{"compound": "Ti7TaC4", "space_group": "R3m", "method": "DFT-PBEsol", "remark": "doubtful", "intrinsic resistivity at 300 K [micro-ohm cm]": 61.5}
{"compound": "MoSnO4", "space_group": "P213", "system": "-1.5% biaxial strain in the (001) plane", "method": "PET-OMat-S (machine-learned potential)", "volume per atom [A^3/atom]": 17.7}
{"compound": "BaTaO3", "space_group": "Pm-3m, cubic", "method": "MACE-MPA-0 (machine-learned potential)", "heat of formation [eV/atom]": -3.00}
{"compound": "Ag2Au", "space_group": "I4/mmm, tetragonal", "system": "ε_biax = +3% in the (001) plane", "method": "DFT-r2SCAN", "remark": "without LO-TO splitting", "highest Γ-point phonon frequency [cm^-1]": 151}
{"compound": "K2PdSe2", "space_group": "Cmc21", "system": "on the lattice of K2PdS2", "method": "DD-RSH-CAM", "theoretical lowest direct band-gap energy E_dir [eV]": 3.091}
{"compound": "Bi3AlSe6", "space_group": "R3m, rhombohedral", "method": "PET-OMAD-S+D3(BJ) (machine-learned potential)", "modulus of rigidity (Hill average) [GPa]": 20.70, "Young's modulus (Voigt–Reuss–Hill average) [GPa]": 54.39, "elastic constant C11 [GPa]": 75.92, "elastic constant C12 [GPa]": 39.76, "elastic constant C13 [GPa]": 34.81, "elastic constant C33 [GPa]": 69.04}
{"compound": "ZrRhPtIn", "space_group": "I-4m2, tetragonal", "method": "r²SCAN+SOC", "volume per atom [A^3/atom]": 17.3}
{"compound": "InGa2AsSb2", "space_group": "P3m1, trigonal", "system": "ε_biax = -1.5% in the (10-10) plane", "method": "MACE-MPA-0 (machine-learned potential)", "volume per atom [A^3/atom]": 29.4}
{"compound": "Ga6NP5", "space_group": "Pmm2, orthorhombic", "method": "PET-OMat-S (machine-learned potential)", "lowest optical-branch frequency at the BZ center (negative for an imaginary mode) [cm^-1]": 71.54, "lattice thermal conductivity (κxx + κyy + κzz)/3 at room temperature [W/m·K]": 21.80, "orientation-averaged phonon thermal conductivity at room temperature for isotopically pure material [W/m·K]": 22.48}
{"compound": "GaAlB2N4", "space_group": "Pm", "method": "PET-OMAD-S (machine-learned potential)", "volume per atom [A^3/atom]": 8.2}
{"compound": "Ta4Zr", "space_group": "P-1, triclinic", "method": "MACE-MPA-0 (machine-learned potential)", "volume per atom [A^3/atom]": 19.2}
{"compound": "Zr4VWN6", "space_group": "C2/m", "method": "HISS", "remark": "not the ground state", "volume per atom [A^3/atom]": 11.2}
{"compound": "Sn7S5Se2", "space_group": "R-3m, rhombohedral", "method": "DFT-PBEsol", "volume per atom [A^3/atom]": 24.4}
{"compound": "half-Heusler LiCdAs", "space_group": "F-43m, cubic", "method": "DFT-PBEsol", "a-axis lattice constant [Å]": 6.240, "volumetric mass density [g cm⁻³]": 5.311, "⟨dNN⟩ [Å]": 2.702}
{"compound": "Co4NiPtGa6", "space_group": "I4/mmm", "system": "at 10 GPa", "method": "PET-OMat-S (machine-learned potential)", "volume per atom [A^3/atom]": 12.0}
{"compound": "Au3Cd2", "space_group": "I4/mmm, tetragonal", "system": "keeping the Au3Ag2 lattice", "method": "DFT-r2SCAN", "density of states within about 0.2 eV of the Fermi energy [states/eV per atom]": 0.272}
{"compound": "SrAgCuGe2", "space_group": "I-4m2, tetragonal", "method": "DFT-r2SCAN", "intrinsic resistivity at 300 K [micro-ohm cm]": 12.7}
{"compound": "BiSbNb2O8", "space_group": "P-1", "method": "DFT-PBEsol", "remark": "doubtful", "CBM effective mass [m_e]": 1.20}
{"compound": "CaReF6", "space_group": "R-3, rhombohedral", "method": "DFT-PBEsol", "remark": "doubtful: this method may have relaxed the cell to another structure than the given one", "lowest optical-branch frequency at the BZ center (negative for an imaginary mode) [cm^-1]": 25.98}
{"compound": "MgYZn4", "space_group": "Immm, orthorhombic", "method": "HISS", "theoretical energy gap [eV]": 0.00}
{"compound": "Ge4SF6", "space_group": "R3, rhombohedral", "system": "pressurized to 3 GPa", "method": "r²SCAN+D3(BJ)", "remark": "without LO-TO splitting", "highest Γ-point phonon frequency [cm^-1]": 501}
{"compound": "LiSr2NS", "space_group": "P4/mmm, tetragonal", "method": "DFT-PBEsol", "remark": "without LO-TO splitting", "highest Γ-point phonon frequency [cm^-1]": 601}
{"compound": "Ti2Ir3Al", "space_group": "P4/mmm", "method": "DFT-HSE06", "density of states within about 0.2 eV of the Fermi energy [states/eV per atom]": 0.357, "modulus of rigidity (Hill average) [GPa]": 125.7, "Young's modulus (Voigt–Reuss–Hill average) [GPa]": 323.9, "elastic constant C11 [GPa]": 493.4, "elastic constant C12 [GPa]": 106.0, "elastic constant C13 [GPa]": 169.5}
{"compound": "L12 FePd3", "method": "SevenNet-l3i5 (machine-learned potential)", "ω_max(Γ) of the simulation cell [cm^-1]": 226.1}